Simulation summary

According to HSE06 on r2SCAN geometries, an In atom (neighbours O at 2.13, 2.16, 2.24, 2.26 and 2.28 Å; H at 1.84 Å; nearest metal Ga at 3.01 Å; 1.84 Å from the defect) at an O vacancy holding one H (charge 0; as H on metal; the missing O was bonded to 3 In; nearest metals In at 2.0 Å, In at 2.1 Å, In at 2.1 Å, Ga at 3.5 Å and In at 3.8 Å) in amorphous In-Ga-Zn oxide (In:Ga:Zn = 3:1:1) (remark: not checked against measurements; a learned potential made the glass; it may ionize in a larger cell; this method's Ga and In couplings were 30 to 70% too small in two measured radicals; the isotropic part lacks core polarization; this form is never the stable one in HSE06) has an isotropic ¹¹⁵In hyperfine coupling of 148 MHz, a principal ¹¹⁵In hyperfine value (smallest in size) of 137 MHz, a principal ¹¹⁵In hyperfine value (middle in size) of 138 MHz and a principal ¹¹⁵In hyperfine value (largest in size) of 168 MHz.